Calculated properties

Ba<sub>3</sub>Zn<sub>2</sub>Ga<sub>4</sub> (Cmmm) by r2SCAN meta-GGA → magnetic moment 0.00 μB/atom
Cu<sub>7</sub>Ge<sub>2</sub> (P-62m) by DFT (PBEsol) → magnetic moment 0.00 μB/atom
FeNbO4 (P212121) by r2SCAN+U → magnetic moment 0.00 μB/atom
BaSrInSbO<sub>6</sub> (R3) by HSE06 hybrid DFT → magnetic moment 0.00 μB/atom
LiInSe<sub>2</sub> (LISe) (Fd-3m) by r2SCAN+rVV10 → magnetic moment 0.00 μB/atom
Mn<sub>3</sub>FeBi<sub>4</sub> (P-3m1) by r2SCAN meta-GGA → magnetic moment 1.86 μB/atom
LiHf4Te8 (C2/m) by r2SCAN+rVV10 → magnetic moment 0.00 μB/atom
Cs2Sb3 (Fmmm) by r2SCAN+rVV10 → magnetic moment 0.00 μB/atom
SiO(SO<sub>3</sub>) (I-4) by r2SCAN+rVV10 → magnetic moment 0.00 μB/atom
Ca<sub>4</sub>Nd<sub>2</sub>Sn<sub>2</sub>CO (P4/mmm) by r2SCAN meta-GGA (remark: 4f moments left out) → magnetic moment 0.00 μB/atom
HfGeTe<sub>4</sub> (Cm) by rev-vdW-DF2 → magnetic moment 0.00 μB/atom
DyLuNi<sub>3</sub>P<sub>3</sub>O (P4/nmm) by r2SCAN meta-GGA (remark: 4f moments left out) → magnetic moment 0.00 μB/atom
CuFeSeS (Pmm2) by r2SCAN meta-GGA → magnetic moment 0.00 μB/atom
GaSi<sub>2</sub>PO<sub>2</sub>N<sub>4</sub> (P1) by r2SCAN meta-GGA → magnetic moment 0.00 μB/atom
Be<sub>4</sub>SiAs<sub>2</sub>Se<sub>3</sub> (I-4m2) by r2SCAN meta-GGA → magnetic moment 0.00 μB/atom
Tl2Ga4Te9 (P4/m) by r2SCAN meta-GGA → magnetic moment 0.00 μB/atom